Simulation summary

PET-OMAD-S (machine-learned potential) predicts that Ca2SnPbAsP (P4mm) (1 + 1 superlattice) has a heat of formation of -0.70 eV/atom.
rSCAN gives tetragonal BaAu2Ga2 (P4/nmm, no. 129) a heat of formation of -0.61 eV/atom.
DFT-r2SCAN predicts that monoclinic IrCo4Ni (C2, no. 5) (remark: doubtful: it includes the strain energy of another functional's geometry) has a heat of formation of 0.00 eV/atom.
Measurements on Mg2C3 (Pnnm) find a formation enthalpy of 79.5 kJ/mol (298 K). DFT (LDA) gives monoclinic magnesium sesquicarbide (C2/m, no. 12) a heat of formation of 0.27 eV/atom.
DFT-PBEsol gives tetragonal ordered Ta0.5Nb0.5Mo4 (P4/n, no. 85) ((2,2) superlattice) a heat of formation of -0.09 eV/atom.
SevenNet-0 (machine-learned potential) predicts that rhombohedral Y10CP (R-3m, no. 166) ((2,2) superlattice) has a heat of formation of -0.30 eV/atom.
DFT-PBEsol predicts that rhombohedral BiInP2 (R3m, no. 160) has a heat of formation of 0.11 eV/atom.
rMS-RPBEl predicts that tetragonal Ta5VPd2 (P-4m2, no. 115) (remark: doubtful: it includes the strain energy of another functional's geometry) has a heat of formation of -0.18 eV/atom.
DFT-PBEsol predicts that tetragonal FeNi4 (I4/m, no. 87) has a heat of formation of -0.04 eV/atom.
PBEsol+D3 gives monoclinic Al2SeSBr2 (Pm, no. 6) (remark: doubtful: it includes the strain energy of another functional's geometry) a heat of formation of -1.14 eV/atom.
DFT-HSE06 gives hexagonal SrZrAs2 (P6_3/mmc, no. 194) (remark: doubtful: it includes the strain energy of another functional's geometry) a heat of formation of -1.31 eV/atom.
WC gives orthorhombic RhSnPb (Pba2, no. 32) ((2,2) superlattice) (remark: doubtful: it includes the strain energy of another functional's geometry) a heat of formation of -0.21 eV/atom.
DFT-r2SCAN predicts that orthorhombic MoNi3Cu2Pd2 (Pmm2, no. 25) ((1,1) superlattice) has a heat of formation of 0.12 eV/atom.
DFT-r2SCAN predicts that Al2Ga2Se3STe2 (Pm) (2 + 2 superlattice) has a heat of formation of -0.78 eV/atom.
DFT-PBEsol gives tetragonal CaRhSi (P4/nmm, no. 129) a heat of formation of -0.87 eV/atom.
DFT-r2SCAN gives hexagonal Ru2BC (P-6m2, no. 187) ((1,1) superlattice) a heat of formation of 0.05 eV/atom.
DFT-r2SCAN predicts that TaVNi6 (P21/m) (2 + 2 superlattice) has a heat of formation of -0.26 eV/atom.
DFT-PBEsol gives HoOH (F-43m) a heat of formation of -2.23 eV/atom.
MS0 gives trigonal LiYbAg2SbP (P-3m1, no. 164) ((2,2) superlattice) (remark: doubtful: it includes the strain energy of another functional's geometry) a heat of formation of -0.55 eV/atom.
DFT-PBEsol gives SrInBi2 (P4/mmm) a heat of formation of -0.48 eV/atom.
vdW-DF3-opt1 gives tetragonal LaAgIn3 (I4mm, no. 107) a heat of formation of -0.38 eV/atom.
MS-B86bl gives tetragonal YCu2Ni2In (P-4m2, no. 115) ((2,2) superlattice) (remark: doubtful: it includes the strain energy of another functional's geometry) a heat of formation of -0.32 eV/atom.
DFT (LDA) predicts that tetragonal MgCu2SnTe4 (P-42m, no. 111) (remark: doubtful: it includes the strain energy of another functional's geometry) has a heat of formation of -0.16 eV/atom.
DFT (LDA) gives orthorhombic Cu3FeSe2S2 (Cmm2, no. 35) ((1,1) superlattice) a heat of formation of -0.28 eV/atom.
vdW-DF3-opt1 predicts that monoclinic Ca2ZnCdP2 (P2/m, no. 10) ((2,2) superlattice) (remark: doubtful: it includes the strain energy of another functional's geometry) has a heat of formation of -0.77 eV/atom.
As measured, Nb2C (α, orthorhombic) has a formation enthalpy of -191.5 kJ/mol, or -0.6616 eV/atom. RPA@r²SCAN predicts that trigonal diniobium carbide (P-3m1, no. 164) has a heat of formation of -0.58 eV/atom.
AM05 predicts that tetragonal ZrIn3 (I4/mmm, no. 139) (remark: doubtful: it includes the strain energy of another functional's geometry) has a heat of formation of -0.29 eV/atom.
LAK gives Pd6SnPb (R-3m) (2 + 2 superlattice) (remark: doubtful: it includes the strain energy of another functional's geometry) a heat of formation of -0.30 eV/atom.
AM05 predicts that orthorhombic Cu2As2SeS (Pmc2_1, no. 26) ((1,1) superlattice) (remark: doubtful: it includes the strain energy of another functional's geometry) has a heat of formation of -0.05 eV/atom.
DFT-PBEsol predicts that Cs2AuCuTeSe (C2/m) (2 + 2 superlattice) has a heat of formation of -0.66 eV/atom.
OFR2 predicts that orthorhombic Ti6GeSb (Amm2, no. 38) ((1,1) superlattice) (remark: doubtful: it includes the strain energy of another functional's geometry) has a heat of formation of -0.39 eV/atom.
MS2 gives V2CSn MAX phase (remark: doubtful: it includes the strain energy of another functional's geometry) a heat of formation of -0.38 eV/atom.